DFT results

At the r²SCAN+rVV10 level, monoclinic (P21/c) Hf0.75Zr0.25O2 with Si on 6.25% of the cation sites (stress-free, one quasi-random Hf23Zr7Si2O64 cell) shows a mean Born effective charge of Si of 4.08 e, a mean Born effective charge of Hf of 5.12 e, a mean Born effective charge of Zr of 5.21 e and a mean Born effective charge of O of -2.54 e.